## HfO2 in Pca2_1, Hf-site Ti adjacent to H at an interstitial site, lowest formation energy configuration for each q
r²SCAN results
remark: not checked against measurements
min eig(Pij), elastic dipole tensor, q = +1, EF − E_VBM = 0 (positive for expansion): -10.0 eV
middle of the three eigenvalues of the elastic dipole P, charge state q = +1, Fermi level pinned at the VBM, P > 0 for expansion: -1.9 eV
highest elastic dipole principal value for the defect with charge +1, Fermi level at the top of the valence band (expansion positive): -1.0 eV

## a single Zr adatom on bare α-quartz SiO2(0001), closed by siloxane bridges
HSE06//r2SCAN+rVV10 results
remark: the same calculation in r2SCAN+rVV10 missed its lab check on barriers
Ea for hopping along the fast-diffusion direction: 0.016 eV
activation energy for adatom hopping in the second easiest direction: 0.043 eV

## CuI in F-43m, under [110] uniaxial tensile stress
r²SCAN results
remark: past the first instability in r2SCAN
shortest interatomic distance d(Cu–I) at the highest stress for pairs that were neighbours before straining: 2.57 Å
longest Cu-I distance at maximum stress among pairs that are neighbours in the undeformed lattice: 2.81 Å

## gas-phase formation of Ti(CH3)I3 and In(CH3)2I from TiI4 and In(CH3)3 via ligand exchange
ωB97M-V//ωB97X-D3(BJ) results
remark: not checked against measurements
ΔH_rxn at 298 K: -40.9 kJ/mol
ΔGr at 1 bar and 100 °C: -45.9 kJ/mol
ΔGr at 1 bar and 200 °C: -48.2 kJ/mol
ΔGr at 1 bar and 300 °C: -50.7 kJ/mol
ΔGr at 1 bar and 400 °C: -53.3 kJ/mol

## ZrN in Fm-3m, compressed along the [110] axis, cell otherwise free to relax
r²SCAN results
remark: past the first instability in r2SCAN
strain energy at 30% compressive strain: 1981.9 meV per atom

## gas-phase dissociative electron attachment e⁻ + Zr(NMe2)3(O2CH) → Zr(NMe2)2(O2CH) + NMe2⁻
r2SCAN-D4//ωB97X-D3(BJ) results
remark: not checked against measurements
reaction threshold energy from thermochemistry at 0 K: 3.17 eV

## non-crystalline In–Ga–Zn oxide with [In]:[Ga]:[Zn] = 1:3:6, O atom (bonded to 1 In and 2 Zn at 1.87 to 2.22 Å), no defects, quench #5
LAK on r2SCAN geometries results
remark: such values missed their lab check; a learned potential made the glass
NQCC C_Q for ¹⁷O: 1.77 MHz

## attack of aqueous HF2⁻, accompanied by NH4⁺, that breaks the Ge–Ge bond of the Ge cluster model GeH(GeH3)(OH)-GeH3, 3 extra explicit H2O, [preassociated etchant] = 1 M, direct route, no adduct
r2SCAN-D4/SMD//B3LYP-D4 results
remark: this method missed its lab check; a lower path may exist; ωB97M-V's barriers for Ge and SiGe are far above those from measured etch rates
Gibbs free energy barrier at 25 °C (largest rise from the reactants or any preceding minimum): 132.9 kJ/mol
base-10 logarithm of the per-bond Eyring rate in s⁻¹ at 25 °C and a pre-associated etchant concentration of 1 mol L⁻¹: -10.5

## indium zinc oxide (amorphous, 1 In per 2 Zn), O atom (bonded to 1 In and 3 Zn; 2.54 Å from the defect) at interstitial H (charge -1; as a hydroxyl; nearest metals Zn at 2.4 Å, In at 2.5 Å, Zn at 2.6 Å, In at 2.7 Å and Zn at 2.7 Å)
HSE06 on r2SCAN geometries results
remark: such values missed their lab check; a learned potential made the glass; it may ionize in a larger cell; metals trap two of the electrons, and in HSE06 such forms are almost never as stable as charge +1
NQCC C_Q for ¹⁷O: 2.29 MHz

## indium gallium oxide (amorphous, 3 In per 1 Ga), O atom (bonded to 2 In and 1 Ga; 2.73 Å from the defect) at interstitial H (charge -1; as H on metal; nearest metals Ga at 1.7 Å, In at 2.3 Å, Ga at 2.9 Å, Ga at 3.2 Å and In at 3.3 Å)
r²SCAN results
remark: not checked against measurements; a learned potential made the glass; usually not the lowest form at this charge; without the cell's charged background, about 0.2 eV higher per unit of positive charge; with the core hole its sign may differ
initial-state O 1s core-level binding energy shift relative to the O average in the defect-free film: -0.61 eV
O 1s binding energy shift in the initial-state approximation, relative to the same atom without the defect: -0.40 eV

## non-crystalline In–Ga–Zn oxide with [In]:[Ga]:[Zn] = 3:1:1, O atom (of a hydroxyl; neighbours Zn at 2.10 Å (which has 3 O), In at 2.30 Å (6 O), In at 2.36 Å (6 O); H at 0.981 Å; 0.98 Å from the defect) at interstitial H (charge -1; as a hydroxyl; nearest metals In at 2.6 Å, Zn at 2.8 Å, In at 2.8 Å, In at 2.9 Å and In at 3.0 Å)
LAK ΔSCF on r2SCAN geometries results
remark: a learned potential made the glass; it may ionize in a larger cell; metals trap two of the electrons, and in HSE06 such forms are almost never as stable as charge +1; includes a lasting rearrangement of the glass; without the cell's charged background, about 0.2 eV higher per unit of positive charge
O 1s core-level binding energy shift relative to the O average in the defect-free film: 1.11 eV

## (0001) LaF3, ligand transfer F* + SiHCl3 → Cl* + SiHFCl2, which hands Cl to a top La atom (originally bonded to 9 F), surface unit cell of 1.33 nm²
ωB97M-V//r2SCAN+rVV10 results
remark: not checked against measurements; other bonds change too
reaction energy from the most stable bound state found to the separated products: 0.76 eV